Calculations on a Ga atom (bonded to 4 O; 3.32 Å from the defect) at an O vacancy (charge +2; the missing O was bonded to 3 Ga; nearest metals Ga at 1.7 Å, Ga at 2.0 Å, Ga at 2.8 Å, Ga at 3.3 Å and Ga at 3.3 Å) in amorphous Ga2O3 with HSE06 on r²SCAN geometries (remark: such values missed their lab check; a learned potential made the glass; includes a lasting rearrangement of the glass) yield a ⁷¹Ga quadrupole coupling C_Q (eQV_zz/h) of 11.7 MHz.
With r2SCAN meta-GGA, we obtain for a Ga atom (bonded to 5 O; 3.68 Å from the defect) at interstitial H (charge -1; as a hydroxyl; nearest metals Zn at 2.5 Å, Ga at 2.5 Å, Ga at 2.5 Å, Ga at 2.6 Å and Ga at 2.8 Å) in amorphous Ga-Zn oxide (Ga:Zn = 5:1) (remark: such values missed their lab check; a learned potential made the glass; metals trap two of the electrons; includes a lasting rearrangement of the glass) a ⁷¹Ga quadrupole coupling C_Q (eQV_zz/h) of -16.2 MHz and an asymmetry parameter η of the electric field gradient tensor of 0.46.
With LAK on r²SCAN geometries, we obtain for a Ga atom (bonded to 4 O; 3.40 Å from the defect) at interstitial H (charge -1; as H on metal; nearest metals Ga at 1.6 Å, Zn at 2.7 Å, Ga at 3.1 Å, Ga at 3.2 Å and Zn at 3.3 Å) in In-Ga-Zn oxide (amorphous, 1:4:1 metal atomic ratio) (remark: such values missed their lab check; a learned potential made the glass; usually not the lowest form at this charge) a ⁷¹Ga quadrupole coupling C_Q (eQV_zz/h) of -13.9 MHz.
With r2SCAN meta-GGA, we obtain for a Ga atom (bonded to 4 O; 2.84 Å from the defect) at an O vacancy with two H 4.2 and 7.2 Å away (charge +2; as one H on metal and a hydroxyl; the missing O was bonded to 3 Ga; the metals nearest to the vacant site are Ga at 1.9 Å, Ga at 2.2 Å, Ga at 2.3 Å, Ga at 3.0 Å and Ga at 3.0 Å) in amorphous InGaO_x (In/Ga = 1/5) (remark: such values missed their lab check; a learned potential made the glass) a ⁷¹Ga quadrupole coupling C_Q (eQV_zz/h) of -15.1 MHz and an asymmetry parameter η of the electric field gradient tensor of 0.44.